{"compound": "Sn6 cluster adsorbed on monolayer MoTe2", "system": "no reaction with the surface", "method": "HSE06+D3(BJ)//r2SCAN+rVV10", "remark": "the same calculation in r2SCAN+rVV10 missed its lab check; the program warned about an electronic state; the flat form isn't level", "energy of the heaped or upright form relative to the flat-lying form [eV]": -0.71}
{"compound": "cluster of 3 iron atoms on a silanized, (101)-oriented α-cristobalite SiO2 substrate with 2.4 trimethylsilyloxy and 2.4 OH groups per square nanometre", "system": "no reaction with the surface", "method": "PBEsol", "remark": "the same calculation in r2SCAN+rVV10 missed its lab check; may include a change of the surface itself; an atom lies within the surface; rests on an intact structure that is metastable against reacting with the surface", "energy of the heaped or upright form relative to the flat-lying form [eV]": 0.41}
{"compound": "In_4 on ML 1T-PtSe2", "system": "no reaction with the surface", "method": "rev-vdW-DF2", "remark": "the same calculation in r2SCAN+rVV10 missed its lab check", "energy of the heaped or upright form relative to the flat-lying form [eV]": 0.58}
{"compound": "Fe_6 on ML 1T-HfS2", "system": "no reaction with the surface", "method": "rev-vdW-DF2", "remark": "the same calculation in r2SCAN+rVV10 missed its lab check; rests on an intact structure that is metastable against reacting with the surface; its magnetic state differs between methods; the flat form isn't level", "energy of the heaped or upright form relative to the flat-lying form [eV]": -0.09}
{"compound": "a 5-atom Ru cluster on β-Si3N4(10-10) with 4.5 NH2 and 4.5 NH per nm²", "system": "unreacted with the surface", "method": "PBEsol", "remark": "the same calculation in r2SCAN+rVV10 missed its lab check; may include a change of the surface itself; an atom lies within the surface; rests on an intact structure that is metastable against reacting with the surface; the flat form isn't level", "energy of the heaped or upright form relative to the flat-lying form [eV]": -1.55}
{"compound": "Pd_6/O-TiN(111) (full O layer on the next N sites)", "system": "no reaction with the surface", "method": "r2SCAN+rVV10", "remark": "this method missed its lab check; an idealized termination", "energy of the heaped or upright form relative to the flat-lying form [eV]": -1.48}